DFT-LDA run on Ca₆NiAs₂ in P6̄2m, #189 finished: density of states within about 0.2 eV of the Fermi level = 0.624 states/eV per atom
DFT (PBEsol) run on FeNi₂(001) surface in Cmcm, #63, film 3.5 angstroms in thickness finished: density of states within about 0.2 eV of the Fermi level = 1.224 states/eV per atom, spin polarisation near the Fermi level = -65.81 %, largest spin moment on one atom = 2.915 μB
HSEsol run on V₂O₃ in C2/m, #12 finished: density of states within about 0.2 eV of the Fermi level = 0.213 states/eV per atom
DFT (PBEsol) run on MgZr2Sn in I4/mmm, (100) surface, 4.3 Å film finished: density of states within about 0.2 eV of the Fermi level = 1.791 states/eV per atom
rVV10 run on Pt₃TaTeSe₇ in Pm, #6, 2D slab, layer count 2 finished: density of states within about 0.2 eV of the Fermi level = 0.415 states/eV per atom
TM run on Ir₂Rh₃(010) surface in P2₁/m, #11, film 3.8 angstroms in thickness finished: density of states within about 0.2 eV of the Fermi level = 2.013 states/eV per atom
DFT (PBEsol) run on Mn₂Te₃(101̄1) surface in P6₃/mcm, #193, film 4.0 angstroms in thickness finished: density of states within about 0.2 eV of the Fermi level = 0.610 states/eV per atom, spin polarisation near the Fermi level = 14.19 %, largest spin moment on one atom = 3.261 μB
hybrid DFT (HSE06) run on V8Mo4Cr in C2/m, (001) surface, 9.1 Å film finished: density of states within about 0.2 eV of the Fermi level = 0.641 states/eV per atom
r²SCAN+SOC run on BaIrPtGa₂(100) surface in P4/nmm, #129, film 8.7 angstroms in thickness finished: density of states within about 0.2 eV of the Fermi level = 0.466 states/eV per atom
hybrid DFT (HSE06) run on RuPtNi₂(100) surface in I4̄m2, #119, film 3.6 angstroms in thickness finished: density of states within about 0.2 eV of the Fermi level = 0.374 states/eV per atom, spin polarisation near the Fermi level = -12.83 %, largest spin moment on one atom = 2.039 μB
hybrid DFT (HSE06) run on Sc₅In₂Al(100) surface in I4/mmm, #139, film 4.5 angstroms in thickness finished: density of states within about 0.2 eV of the Fermi level = 0.545 states/eV per atom
r²SCAN+D3(BJ) run on SrZnGa₂(010) surface in Cmcm, #63, film 10.6 angstroms in thickness (remark: doubtful) finished: density of states within about 0.2 eV of the Fermi level = 0.329 states/eV per atom
DFT-LDA run on ScPdGa, thin (001)-oriented layer, with a thickness of about 8 Å finished: density of states within about 0.2 eV of the Fermi level = 0.786 states/eV per atom
DFT (r2SCAN) run on CoPd₂Al₃(110) surface in P4/mmm, #123, film 8.2 angstroms in thickness finished: density of states within about 0.2 eV of the Fermi level = 0.308 states/eV per atom, spin polarisation near the Fermi level = -4.69 %, largest spin moment on one atom = 1.418 μB
DFT (PBEsol) run on Ta3NbP4 in Imm2 finished: density of states within about 0.2 eV of the Fermi level = 0.162 states/eV per atom, shear modulus (Hill average) = 131.1 GPa, Young's modulus (Hill average) = 325.9 GPa, Poisson's ratio (Hill average) = 0.243, longitudinal speed of sound in a polycrystal = 6.164 km/s, transverse speed of sound in a polycrystal = 3.589 km/s
DFT (PBEsol) run on FeCo₄ in P3̄m1, #164 finished: density of states within about 0.2 eV of the Fermi level = 1.036 states/eV per atom, spin polarisation near the Fermi level = -40.95 %, shear modulus (Hill average) = 83.00 GPa, Young's modulus (Hill average) = 220.1 GPa, elastic constant C11 = 351.4 GPa, elastic constant C12 = 196.2 GPa